Formula & Space group & Method & Volume [Å3/atom] \\
\hline
AlMn3LiO8 & R-3m & HSE06 hybrid DFT & 10 \\